Relaxed structures from a DFT study of In on Al's site at the Al core of the 90° Shockley partial in AlAs (F-43m)

They can include metastable forms and reference structures, such as a clean host or a free molecule. Learned potentials proposed many of the starting structures, and made any amorphous part.

The defect in the dipole's cell (Al287As288In), relaxed in r2SCAN:
576
Lattice="19.6482 -19.728 0.0167 22.0094 19.728 -0.0284 0 0 16.0645" pbc="T T T"
Al 22.731 -16.023 0.015
As 15.681 -13.556 0.01
As 22.632 -13.561 0.009
Al 18.008 -12.732 0.01
As 10.991 -10.263 0.022
As 17.979 -10.268 0.006
Al 20.303 -9.449 0.005
As 20.342 -6.986 0.004
As 27.228 -7.002 0.003
Al 22.661 -6.16 0.002
Al 29.537 -6.219 0.023
Al 8.606 -6.132 0.015
As 36.275 -3.798 -0.007
As 8.508 -3.679 0.017
As 22.795 -3.696 -0.002
As 29.604 -3.75 0.018
Al 3.81 -2.864 0.011
Al 18.214 -2.868 -0.002
Al 1.09 0.417 0.016
As 35.473 2.833 0.01
As 21.202 2.877 -0.005
Al 23.529 3.716 -0.007
Al 37.799 3.71 -0.014
Al 16.696 3.759 0.001
As 30.654 6.12 0.039
As 16.759 6.201 0.008
As 23.638 6.174 -0.001
Al 19.054 7.003 0.002
Al 25.966 6.99 0.005
Al 32.991 6.977 0.004
As 12.155 9.425 -0.008
As 19.069 9.455 0.007
As 25.999 9.452 0.001
Al 14.457 10.217 0.03
Al 21.368 10.284 -0.003
Al 28.326 10.278 0.012
As 21.322 12.743 -0.007
As 28.294 12.741 -0.005
Al 16.719 13.481 -0.002
Al 23.629 13.568 -0.011
As 23.508 16.026 -0.024
Al 18.881 16.829 -0.022
As 3.422 -0.419 0.079
Al 7.912 0.398 0.07
Al 30.637 3.638 0.1
As 14.429 12.664 0.076
Al 31.919 -3.021 0.231
Al 13.972 0.622 0.251
As 32.475 -0.612 0.744
Al 11.663 0.614 1.4
As 34.775 -0.617 1.751
As 12.269 -3.588 1.87
As 28.854 -0.474 1.942
Al 24.379 0.43 1.933
As 10.975 2.942 1.937
As 16.975 -16.843 2.014
Al 19.289 -16.013 2.019
As 19.174 -13.556 2.016
As 26.065 -13.525 1.994
Al 14.48 -12.759 2.019
Al 21.486 -12.736 2.015
As 14.477 -10.278 2.013
As 21.452 -10.276 2.011
As 28.334 -10.269 2.003
Al 30.651 -9.525 2.012
Al 9.83 -9.396 2.035
Al 16.815 -9.446 2.016
Al 23.759 -9.449 2.012
As 30.641 -7.09 2.017
As 16.859 -6.977 2.019
As 23.79 -6.991 2.009
As 9.842 -6.905 2.022
Al 19.196 -6.159 2.013
Al 26.098 -6.186 2.007
Al 12.197 -6.067 1.957
As 5.026 -3.671 2.027
As 19.335 -3.696 2.016
As 26.197 -3.722 2
Al 35.148 -3.05 2.018
Al 21.674 -2.859 2.002
Al 28.503 -2.934 2.017
Al 14.71 -2.815 1.985
As 22.031 -0.409 1.983
Al 17.553 0.409 2.029
Al 39.314 0.433 1.97
As 4.225 2.873 2.002
As 17.776 2.87 2.009
As 24.7 2.88 1.991
Al 34.198 3.59 2.021
Al 20.076 3.706 2.009
Al 27.064 3.685 2.002
Al 6.492 3.754 1.965
Al 13.241 3.799 1.975
As 34.15 6.086 2.003
As 13.299 6.235 2.008
As 20.182 6.165 2.01
As 27.144 6.153 2.009
Al 8.711 7.019 1.968
Al 15.607 6.988 2.016
Al 22.49 7.001 2.009
As 15.613 9.432 2.034
As 22.523 9.463 2.008
As 29.516 9.451 2.021
Al 17.908 10.252 2.016
Al 24.839 10.291 2.008
As 17.866 12.706 2.017
As 24.808 12.755 2.001
Al 20.155 13.547 2.002
Al 27.13 13.593 2.005
As 20.034 16.006 1.987
Al 22.321 16.849 1.984
As 21.98 19.303 1.987
Al 32.932 -6.31 2.125
Al 7.353 -2.791 2.059
As 15.278 -0.42 2.058
Al 4.622 0.424 2.064
Al 29.488 6.966 2.05
As 6.99 -0.347 2.196
As 31.767 2.784 2.155
As 32.889 -3.873 2.267
Al 31.081 0.414 2.479
As 11.818 -0.39 3.702
Al 11.209 -2.76 3.931
As 38.108 -0.425 3.918
Al 27.706 0.418 3.897
Al 35.733 0.418 3.887
As 20.44 -16.85 4.025
Al 22.743 -16.022 4.029
As 15.678 -13.566 4.021
As 22.628 -13.566 4.024
Al 18.006 -12.738 4.022
Al 24.928 -12.743 4.017
As 10.993 -10.274 4.034
As 17.981 -10.277 4.019
As 24.884 -10.291 4.018
Al 20.304 -9.455 4.018
Al 27.186 -9.493 4.014
Al 13.32 -9.403 4.015
As 27.184 -7.053 4.018
As 20.345 -6.994 4.016
As 13.343 -6.916 3.995
Al 29.499 -6.342 4.025
Al 22.66 -6.162 4.014
Al 15.702 -6.123 4.025
Al 8.686 -6.003 4.033
As 29.491 -3.92 4.009
As 36.28 -3.775 4.049
As 15.809 -3.656 4.034
As 22.79 -3.702 4.009
As 8.716 -3.487 4.037
Al 3.788 -2.873 4.025
Al 18.192 -2.851 4.021
Al 25.106 -2.877 4.004
As 3.427 -0.422 4.025
As 25.408 -0.421 3.974
Al 1.112 0.423 4.002
Al 14.113 0.392 4.041
Al 20.93 0.423 4.024
As 28.217 2.842 4.032
As 14.332 2.865 3.967
As 21.218 2.877 4.012
As 35.45 2.86 4.009
As 7.566 3.015 4
Al 16.629 3.687 4.008
Al 23.544 3.713 4.004
Al 37.794 3.702 3.986
Al 9.868 3.788 3.962
As 16.725 6.147 4.021
As 9.857 6.234 3.966
As 23.653 6.177 4.011
Al 12.156 7.015 4.011
Al 19.027 6.972 4.016
Al 25.981 7.005 4.014
Al 32.993 6.964 4.018
As 19.054 9.429 4.019
As 12.149 9.452 4.019
As 26.025 9.477 4.012
Al 14.463 10.205 4.048
Al 21.355 10.269 4.015
Al 28.356 10.324 4.021
As 21.313 12.729 4.01
As 28.362 12.811 4.007
Al 16.719 13.496 4.033
Al 23.619 13.558 4.006
As 23.493 16.016 3.993
Al 18.877 16.849 3.985
As 18.592 -0.41 4.074
As 30.65 6.112 4.082
As 14.446 12.641 4.092
Al 30.624 3.631 4.15
Al 31.701 -3.046 4.27
Al 8.044 0.614 4.269
As 31.189 -0.626 4.803
Al 10.368 0.6 5.382
As 28.878 -0.619 5.78
As 34.804 -0.482 5.928
Al 39.292 0.421 5.937
As 10.982 2.934 5.946
As 16.954 -16.852 6.025
Al 19.277 -16.023 6.031
As 19.164 -13.564 6.033
As 26.063 -13.524 6.04
Al 14.516 -12.724 6.03
Al 21.479 -12.743 6.032
As 14.496 -10.257 6.016
As 21.443 -10.284 6.03
As 28.337 -10.277 6.022
Al 23.749 -9.458 6.022
Al 30.647 -9.507 6.046
Al 9.832 -9.4 6.041
Al 16.83 -9.439 6.026
As 16.873 -6.978 6.019
As 23.773 -7.003 6.025
As 9.843 -6.908 6.037
Al 19.207 -6.16 6.023
Al 26.082 -6.213 6.026
Al 12.194 -6.063 6.021
As 26.157 -3.76 6.022
As 5.006 -3.699 6.023
As 19.346 -3.702 6.018
As 12.256 -3.576 6.022
Al 28.466 -3.039 6.006
Al 21.682 -2.865 6.02
Al 35.123 -2.947 6.038
Al 7.321 -2.806 6.027
As 22.051 -0.418 6.023
Al 24.364 0.442 6.002
As 4.216 2.877 6.027
As 17.755 2.867 6.019
As 24.686 2.89 6.019
Al 13.27 3.724 5.982
Al 20.068 3.696 6.015
Al 27.036 3.708 6.018
Al 6.491 3.755 6.033
As 13.291 6.178 6.003
As 20.176 6.158 6.023
As 27.136 6.171 6.028
As 34.198 6.162 6.025
Al 8.717 7.004 5.986
Al 15.594 6.969 6.031
Al 22.487 6.991 6.018
As 22.519 9.453 6.021
As 29.513 9.467 6.035
Al 17.907 10.235 6.028
Al 24.836 10.279 6.019
As 17.874 12.686 6.029
As 24.8 12.74 6.012
Al 20.156 13.551 6.015
Al 27.12 13.573 6.009
As 20.033 16.014 5.997
Al 22.322 16.856 5.999
As 21.991 19.314 5.974
As 30.639 -7.067 6.054
Al 32.94 -6.303 6.111
Al 14.673 -2.795 6.062
As 6.745 -0.408 6.101
Al 4.471 0.415 6.063
Al 17.4 0.418 6.069
Al 34.275 3.699 6.052
Al 29.477 6.989 6.065
As 15.608 9.417 6.053
As 32.906 -3.862 6.198
As 15.022 -0.351 6.18
As 31.944 2.835 6.174
Al 32.593 0.456 6.49
As 10.216 -0.415 7.674
Al 10.839 -2.794 7.934
Al 27.945 0.422 7.916
Al 35.958 0.399 7.888
As 20.429 -16.853 8.041
Al 22.73 -16.022 8.045
As 15.68 -13.557 8.043
As 22.63 -13.56 8.04
Al 18.008 -12.732 8.043
Al 24.92 -12.699 8.031
As 17.979 -10.269 8.04
As 24.896 -10.249 8.033
Al 27.206 -9.455 8.026
Al 13.33 -9.434 8.028
Al 20.303 -9.449 8.039
As 13.375 -6.966 8
As 20.342 -6.986 8.038
As 27.227 -7 8.035
Al 22.661 -6.16 8.035
Al 8.611 -6.127 8.047
Al 15.722 -6.148 8.03
As 36.274 -3.799 8.025
As 8.516 -3.671 8.046
As 15.858 -3.692 8.027
As 22.795 -3.695 8.032
Al 3.81 -2.865 8.04
Al 18.218 -2.869 8.03
Al 25.116 -2.863 8.025
As 18.605 -0.428 8.02
As 25.565 -0.416 7.953
As 38.259 -0.435 7.976
Al 1.088 0.417 8.043
Al 20.916 0.425 8.011
As 35.473 2.833 8.042
As 7.63 2.881 8.015
As 21.205 2.877 8.027
As 28.247 2.862 8.005
As 14.415 3.022 8.015
Al 23.531 3.717 8.025
Al 37.799 3.71 8.019
Al 9.89 3.761 7.965
Al 16.698 3.761 8.03
As 9.855 6.206 7.988
As 16.759 6.202 8.04
As 23.64 6.175 8.031
Al 12.161 6.978 8.014
Al 19.054 7.004 8.033
Al 25.968 6.991 8.037
Al 32.991 6.975 8.036
As 12.154 9.419 8.024
As 19.068 9.455 8.039
As 26.001 9.454 8.033
Al 21.367 10.284 8.029
Al 28.328 10.282 8.044
As 21.322 12.743 8.025
As 28.298 12.746 8.026
Al 16.717 13.48 8.03
Al 23.629 13.567 8.021
As 23.507 16.026 8.008
Al 18.88 16.828 8.01
As 10.991 -10.265 8.054
Al 29.537 -6.218 8.055
As 29.603 -3.749 8.051
As 3.42 -0.419 8.095
Al 7.929 0.407 8.062
Al 30.637 3.637 8.132
As 30.654 6.119 8.071
Al 14.456 10.213 8.062
As 14.428 12.661 8.107
Al 31.919 -3.021 8.264
Al 14.002 0.62 8.262
As 32.474 -0.612 8.777
Al 11.674 0.594 9.351
As 34.775 -0.618 9.784
As 12.268 -3.61 9.871
As 16.975 -16.843 10.046
As 19.174 -13.557 10.049
As 26.063 -13.521 10.023
Al 21.486 -12.736 10.048
As 14.477 -10.278 10.047
As 21.452 -10.277 10.044
As 28.335 -10.273 10.029
Al 30.651 -9.526 10.043
Al 16.815 -9.446 10.049
Al 23.759 -9.449 10.045
As 30.641 -7.091 10.048
As 23.789 -6.991 10.042
Al 19.196 -6.159 10.047
Al 26.098 -6.185 10.04
Al 12.198 -6.082 9.974
As 26.197 -3.722 10.033
Al 21.673 -2.859 10.036
Al 28.502 -2.934 10.05
Al 14.704 -2.812 10.014
As 28.853 -0.474 9.975
As 22.031 -0.409 10.019
Al 24.379 0.43 9.967
Al 39.316 0.433 10.002
As 4.223 2.872 10.032
As 10.977 2.913 9.963
As 17.778 2.873 10.038
As 24.7 2.88 10.024
Al 20.078 3.707 10.04
Al 27.064 3.684 10.035
Al 6.486 3.76 9.993
Al 13.24 3.789 10.004
As 34.15 6.085 10.035
As 13.297 6.227 10.04
As 20.184 6.166 10.041
As 27.144 6.153 10.041
Al 8.713 7.016 9.988
Al 15.605 6.985 10.048
Al 22.49 7.002 10.041
As 22.523 9.463 10.04
Al 17.907 10.251 10.048
Al 24.839 10.291 10.04
As 17.865 12.706 10.049
As 24.808 12.754 10.032
Al 20.155 13.546 10.034
Al 27.129 13.591 10.036
As 20.034 16.006 10.019
Al 22.321 16.849 10.015
As 21.983 19.304 10.018
Al 19.29 -16.013 10.051
Al 14.48 -12.759 10.053
Al 9.829 -9.4 10.066
As 16.858 -6.977 10.053
As 9.841 -6.91 10.053
As 5.024 -3.674 10.058
As 19.334 -3.696 10.051
Al 35.147 -3.05 10.051
Al 7.353 -2.806 10.088
As 15.298 -0.417 10.078
Al 4.615 0.423 10.077
Al 17.568 0.411 10.054
Al 34.198 3.59 10.054
Al 29.488 6.965 10.083
As 15.612 9.43 10.065
As 29.515 9.449 10.053
Al 32.932 -6.311 10.156
As 6.985 -0.359 10.179
As 31.767 2.784 10.187
As 32.889 -3.873 10.299
Al 31.081 0.414 10.511
As 11.896 -0.473 11.602
Al 11.224 -2.796 11.942
Al 27.706 0.418 11.931
Al 35.735 0.418 11.92
Al 24.929 -12.744 12.05
As 24.885 -10.291 12.05
Al 27.188 -9.496 12.043
Al 13.319 -9.4 12.047
As 27.184 -7.055 12.048
As 20.345 -6.994 12.049
As 13.338 -6.912 12.026
Al 22.66 -6.162 12.047
As 29.491 -3.921 12.041
As 22.789 -3.702 12.042
Al 25.106 -2.877 12.038
As 25.407 -0.421 12.009
As 38.11 -0.424 11.951
Al 1.118 0.423 12.032
As 14.333 2.866 11.999
As 21.216 2.877 12.044
As 35.451 2.86 12.041
As 7.564 3.03 12.03
Al 16.629 3.688 12.038
Al 23.542 3.713 12.036
Al 37.795 3.702 12.02
Al 9.877 3.793 11.988
As 9.855 6.239 11.989
As 23.653 6.177 12.043
Al 12.157 7.015 12.041
Al 19.028 6.972 12.047
Al 25.98 7.004 12.047
As 12.149 9.453 12.05
As 26.024 9.476 12.044
Al 21.355 10.269 12.047
As 21.314 12.729 12.042
As 28.36 12.809 12.039
Al 23.619 13.558 12.037
As 23.493 16.016 12.025
Al 18.878 16.85 12.018
As 20.441 -16.851 12.057
Al 22.743 -16.024 12.063
As 15.678 -13.565 12.055
As 22.63 -13.568 12.056
Al 18.006 -12.738 12.055
As 10.993 -10.274 12.067
As 17.981 -10.276 12.053
Al 20.303 -9.455 12.052
Al 29.499 -6.342 12.057
Al 15.698 -6.119 12.057
Al 8.685 -6.007 12.064
As 36.281 -3.774 12.081
As 15.802 -3.651 12.066
As 8.718 -3.49 12.066
Al 3.789 -2.874 12.057
Al 18.187 -2.849 12.054
As 3.437 -0.421 12.053
As 18.586 -0.408 12.11
Al 14.128 0.391 12.059
Al 20.926 0.423 12.059
As 28.217 2.842 12.065
As 16.727 6.148 12.053
As 30.65 6.112 12.114
Al 32.992 6.964 12.051
As 19.055 9.43 12.051
Al 14.464 10.206 12.08
Al 28.355 10.322 12.053
As 14.446 12.642 12.124
Al 16.72 13.496 12.065
Al 30.623 3.631 12.183
Al 31.701 -3.046 12.302
Al 7.922 0.617 12.262
As 31.189 -0.626 12.836
In 10.311 0.552 13.378
As 28.878 -0.619 13.812
Al 28.466 -3.04 14.038
As 34.804 -0.482 13.96
Al 24.36 0.442 14.036
Al 39.296 0.421 13.969
As 11.002 3.028 13.992
Al 20.064 3.695 14.048
Al 13.294 3.751 14.017
As 13.305 6.2 14.036
Al 8.718 7.005 14.017
As 24.798 12.739 14.044
Al 20.158 13.554 14.048
Al 27.119 13.571 14.042
As 20.035 16.017 14.029
Al 22.324 16.857 14.031
As 21.997 19.315 14.007
As 16.956 -16.852 14.057
Al 19.278 -16.024 14.064
As 19.165 -13.565 14.065
As 26.064 -13.526 14.073
Al 14.515 -12.72 14.063
Al 21.48 -12.744 14.065
As 14.494 -10.251 14.051
As 21.444 -10.285 14.062
As 28.337 -10.277 14.052
Al 23.751 -9.459 14.055
Al 30.647 -9.506 14.077
Al 9.831 -9.4 14.073
Al 16.828 -9.437 14.058
As 30.64 -7.066 14.086
As 16.87 -6.975 14.051
As 23.774 -7.005 14.057
As 9.841 -6.909 14.069
Al 32.941 -6.303 14.143
Al 19.204 -6.159 14.056
Al 26.084 -6.215 14.058
Al 12.19 -6.059 14.055
As 26.158 -3.762 14.054
As 5.004 -3.702 14.056
As 19.342 -3.701 14.05
As 12.246 -3.57 14.063
Al 21.679 -2.864 14.052
Al 35.123 -2.947 14.07
Al 7.32 -2.815 14.059
Al 14.663 -2.791 14.094
As 22.045 -0.417 14.058
Al 4.462 0.411 14.106
Al 17.382 0.419 14.104
As 4.215 2.874 14.061
As 17.75 2.867 14.052
As 24.685 2.89 14.052
Al 27.035 3.708 14.051
Al 34.275 3.7 14.084
Al 6.489 3.753 14.072
As 20.175 6.157 14.055
As 27.135 6.17 14.061
As 34.198 6.164 14.058
Al 15.605 6.982 14.063
Al 22.486 6.99 14.051
Al 29.477 6.988 14.097
As 15.614 9.428 14.086
As 22.519 9.452 14.053
As 29.512 9.466 14.068
Al 17.912 10.241 14.061
Al 24.835 10.278 14.052
As 17.877 12.691 14.061
As 32.907 -3.861 14.23
As 6.735 -0.414 14.153
As 14.996 -0.345 14.22
As 31.944 2.836 14.206
Al 32.593 0.456 14.522
As 10.194 -0.446 15.854
Al 27.945 0.422 15.947
Al 35.959 0.399 15.92
As 13.369 -6.954 16.04
Al 10.835 -2.809 15.997
As 25.565 -0.417 15.984
As 38.26 -0.435 16.007
Al 20.906 0.425 16.044
As 7.637 2.877 16.048
As 28.247 2.862 16.037
Al 9.887 3.787 16.005
As 9.851 6.227 16.029
Al 12.163 6.984 16.046
As 20.43 -16.853 16.075
Al 24.923 -12.701 16.067
As 24.897 -10.251 16.065
Al 27.208 -9.457 16.06
Al 13.327 -9.426 16.063
Al 15.719 -6.146 16.063
As 15.854 -3.69 16.057
Al 25.117 -2.864 16.056
As 18.59 -0.426 16.056
As 14.413 3.02 16.053
